Simulation summary

HfZrNiSi₂ (hafnium zirconium nickel silicide) [I-4m2, #119] by DFT (PBEsol) -> ρ 7.749 g/cm^3, average distance from each atom to its closest neighbor 2.512 Å, a-axis lattice constant 3.843 Å, length of lattice vector c 11.16 Å, average nearest-neighbor distance at the 8-coordinate Zr site 2.626 Å
ordered Sn₀.₃₇₅Si₀.₆₂₅ [P3m1, #156] by DFT (PBE) -> ρ 4.032 g/cm^3, average distance from each atom to its closest neighbor 2.507 Å, a-axis lattice constant 4.122 Å, length of lattice vector c 13.90 Å, average nearest-neighbor distance at the 4-coordinate Sn site 2.675 Å
SrInBi [P63/mmc] by DFT (PBE) -> ρ 6.678 g/cm^3, average distance from each atom to its closest neighbor 3.382 Å, a-axis lattice constant 5.551 Å, length of lattice vector c 7.666 Å, average nearest-neighbor distance at the 3-coordinate In site 3.205 Å
IrNi₂ intermetallic [I4/mcm, #140] by DFT (PBE) -> ρ 12.67 g/cm^3, average distance from each atom to its closest neighbor 2.390 Å, a-axis lattice constant 5.680 Å, length of lattice vector c 5.032 Å, average nearest-neighbor distance at the 5-coordinate Ni site 2.478 Å